Calculated properties

crystal & symmetry & system & functional & remark & result & measured \\
\hline
Pb6S2SeTe3 & C2/m & -0.75% biaxial strain in the (001) plane & MN12-SX & - & calculated min. direct gap 1.316 eV; median photon energy of the optical transitions 3.079 eV & - \\
Li5CuO2Te & P4/mmm & - & r2SCAN & - & calculated min. direct gap 1.882 eV & - \\
CaTi2O5 & P-1 & on the lattice of CaGe2O5 & r²SCAN0 & - & calculated min. direct gap 5.772 eV; median photon energy of the optical transitions 10.07 eV & - \\
LiSbF6 & Fm-3m & - & HSE06 & - & calculated min. direct gap 6.898 eV & - \\
tetragonal Mg$_{2}$AgAlTe$_{4}$ & I$\bar{4}$2m, No. 121 & (100)-plane biaxial strain: -1% & HSE06 & - & calculated min. direct gap 2.644 eV; direction-averaged hole mass m$_{h}$ (harmonic mean) 0.473 mₑ; E$_{strain}$ 0.612 meV atom⁻¹; direction-averaged in-plane stress σ$_{ip}$ (positive for tension) -0.459 GPa & - \\
rhombohedral CdGa$_{4}$Sb$_{4}$Se & R3m, No. 160 & (0001)-plane biaxial strain: +1.6% & GW (G0W0@r²SCAN) & doubtful: the result may have an error that comes from the set-up or the analysis & calculated min. direct gap 0.798 eV & - \\
monoclinic Y$_{6}$ScInN$_{8}$ & P2/m, No. 10 & (100)-plane biaxial strain: -0.5% & HSE06 & - & calculated min. direct gap 1.461 eV & - \\
monoclinic Li$_{2}$CdSiSe$_{3}$Te & Cm, No. 8 & - & r2SCAN & - & calculated min. direct gap 2.029 eV & - \\
inverse perovskite Sr$_{3}$GeO & Pnma, No. 62 & under uniaxial strain of +2.4% in the [010] direction, other dimensions fixed & evGW0@r²SCAN & doubtful: the k-mesh, or the interpolation on it, may be too coarse & calculated min. direct gap 0.762 eV & - \\
Ga2Se3 & P61 & - & r2SCAN & - & calculated min. direct gap 1.424 eV & Ga2Se3 (α, sphalerite, F-43m): smallest direct gap = 2.1 eV \\
triclinic C$_{12}$H$_{10}$P$_{2}$Te$_{2}$ & P1, No. 1 & at 2 GPa & rVV10 & - & calculated min. direct gap 0.640 eV & - \\
rhombohedral PbHfS$_{3}$ & R3c, No. 161 & (0001)-plane biaxial strain: -2.4% & GLLB-SC & - & calculated min. direct gap 2.184 eV & - \\